Simulation summary

Formula	Space group	System	Theory	Remark	Surface energy σ [J m-2]
L10 FeNi	P4/mmm	(110) surface, 5.2 Å film	PBEsol+SOC	-	2.74
zirconium osmium arsenide (ZrOsAs)	P$\bar{6}$2m	(10$\bar{1}$0) surface, 22.7-Å-thick slab	PET-OMAD-S (machine-learned potential)	-	2.19
MgZrIrAl	F-43m	(110) surface, 6.8 Å film	PET-MAD-S 1.6 (machine-learned potential)	-	1.30
La5PSb4	I4/mmm	(001) surface, 15.9 Å film	HSEsol	doubtful: it includes the strain energy of another functional's geometry	0.59
rubidium rhodium hydride (Rb$_3$RhH$_6$)	Fm$\bar{3}$m	(110) surface, 6.1-Å-thick slab	r2SCAN	-	0.33
Co-Ni compound Co$_3$Ni	R$\bar{3}$m	(11$\bar{2}$0) surface, 6.1-Å-thick slab	vdW-DF-C09	doubtful: it includes the strain energy of another functional's geometry	3.29
U-Ir-Sn compound UIrSn	P$\bar{6}$2m	(10$\bar{1}$0) surface, 12.6-Å-thick slab	PET-OMat-S (machine-learned potential)	-	1.23
Ti$_4$GaGeN$_2$ (11$\bar{2}$0) surface	P$\bar{6}$m2	7.5-Å-thick slab	vdW-DF3-opt1	doubtful: it includes the strain energy of another functional's geometry	2.30
Ta-Al compound Ta$_3$Al	Cmcm	(001) surface, 9.3-Å-thick slab	r2SCAN+SOC	-	2.46
Y-Sc-Ir compound YScIr	P$\bar{6}$2m	(10$\bar{1}$0) surface, 6.1-Å-thick slab	MACE-MPA-0 (machine-learned potential)	-	1.10
Pd-In compound Pd$_7$In	I4/mmm	(100) surface, 7.8-Å-thick slab	r2SCAN	-	1.61
Ga$_2$NP (010) surface	Cm	5.3-Å-thick slab	PBEsol	-	0.85